Computed values

| crystal | symmetry | case | method | remark | result |
|---|---|---|---|---|---|
| first transition state in the aqueous oxidation of the Si-Ge bond of Si(GeH3)3-GeH3 (a cluster model of SiGe) by H2O2 with F⁻ | - | 3 further explicit waters, etchant at 1 mol/L, its parts already together, multistep oxidation; at this point: Si-O forms and 2 H transfers | B3LYP-D4/C-PCM | - | Si–Ge distance to the leaving group 2.392 Å; abs(ν_imag) 107 cm^-1; r(Si–O, forming) 2.270 Å; angle of the bond being formed to the leaving-group bond 85 degrees |
| H3O⁺-assisted Si–O bond cleavage by H3PO4 in the low-k organosilicate cluster model Si(CH3)2(OH)-OSi(OH)3 in aqueous solution | - | 3 extra explicit H2O, [preassociated etchant] = 1 M, associative mechanism | LC-ωPBE-D3(BJ)/SMD//B3LYP-D4 | this method missed its lab check; the change with temperature is unreliable | decadic logarithm of the Eyring–Polanyi rate per bond in s⁻¹ at 80 °C with the pre-formed etchant complex at 1 mol dm⁻³ -2.8; decadic logarithm of the Eyring–Polanyi rate per bond in s⁻¹ at 160 °C with the pre-formed etchant complex at 1 mol dm⁻³ -1.9 |
| a-Si3N4 with coverages of 4.3 nm⁻² for F and 4.3 nm⁻² for NH | - | etch step (*N)3SiF + CH3F(g) → (*N)2SiF2 + *N(CH3) (CH3F breaking the Si-N back bond), site: Si, initial bonds: F 1.58 Å, N 1.73 Å, N 1.77 Å, N 1.80 Å, bond broken: 1.80 Å, cell area: 1.16 nm² | transition-state theory on rev-vdW-DF2//r2SCAN+rVV10 | r2SCAN+rVV10 missed its lab check on barriers; a lower path may exist; a structure isn't fully relaxed; its edge-sharing tetrahedra may be unusually reactive; one patch of a glass that a learned potential made; one site of one small amorphous model; the surface is metastable, as it has a lower form | log10 of the elementary-step rate per free surface site in s⁻¹ from the gas at p = 1 Torr and T = 25 °C -30.0; log10 of the elementary-step rate per free surface site in s⁻¹ from the gas at p = 1 Torr and T = 250 °C -15.8; log10 of the elementary-step rate per free surface site in s⁻¹ from the gas at p = 1 Torr and T = 600 °C -8.1; log10 of the rate constant in s⁻¹ for passage from the adsorbed state through the TS at 25 °C -25.6; log10 of the rate constant in s⁻¹ for passage from the adsorbed state through the TS at 250 °C -9.2; log10 of the rate constant in s⁻¹ for passage from the adsorbed state through the TS at 600 °C -0.5 |
| Ru atom inserted into amorphous CaMgSi2O6 | - | charge q = +2, average of all cells | DFT-r2SCAN | a learned potential made the glass | Bader charge on the ruthenium (Ru) atom at the migration transition state 1.08 e; M_tot at the migration TS 1 μB; distance between Ru and the closest neighboring atom in the activated state of migration 2.04 Å; E_strain of the glass (transition state of migration) 3.00 eV |
| amorphous HfO2 film on amorphous SiO2 | - | O atom (bonded to 1 H at 1.01 Å, 1 Si at 1.65 Å and 1 Hf at 2.24 Å; bonded to the added H; 0.2 Å into the amorphous HfO2 from the interface) at interstitial H (charge +1; 0.1 Å into the amorphous SiO2 from the interface) in a stack | DFT-HSE06 | one small model of the interface | ground-state intrinsic atomic orbital (IAO) charge on the oxygen atom -0.80 e |
| monoclinic HfO2 | P21/c | C on O's site next to Sc on Hf's site, charge 0, spin 1/2, on the O site with 3 Hf at a mean 2.08 Å, about C1 symmetry, nucleus: Hf with 7 O at 2.03 to 2.23 Å, 3.13 Å from the atom with the most spin | DD-PBE0 on HSE06 geometries | the isotropic part lacks core polarization | ¹⁷⁷Hf Fermi contact hyperfine interaction 25.3 MHz; dipolar ¹⁷⁷Hf hyperfine coupling constant T (A∥ = a_iso + 2T) 1.65 MHz |
| underdense amorphous InGaZnO4 of density 4.75 g/cm³ | - | O atom (neighbours In at 2.13 Å (which has 4 O), In at 2.13 Å (5 O), Zn at 2.17 Å (4 O), In at 2.27 Å (5 O); 2.28 Å from the defect) at an O vacancy (charge +2; the missing O was bonded to 3 In and 1 Ga; nearest metals In at 2.4 Å, In at 2.6 Å, Ga at 2.7 Å, In at 3.0 Å and Zn at 3.6 Å) | r2SCAN with half a core hole | such values missed their lab check; a learned potential made the glass; the structure isn't a minimum in HSE06; includes a lasting rearrangement of the glass | O K-edge absorption onset shift relative to the same atom without the defect -0.31 eV; O K-edge XANES centroid shift (same atom, with defect minus without) -0.45 eV |
| hexagonal Ru (ruthenium) | P63/mmc, hexagonal | random substitution of ruthenium by molybdenum, mean over directions with stationary atoms, 12.0 defects for every 100 sites of the host lattice | r2SCAN + Kubo-Greenwood on PBEsol geometries | - | ρ_res 15.0 uOhm cm; concentration-normalised residual resistivity of the defects 1.3 μΩ cm per % of sites |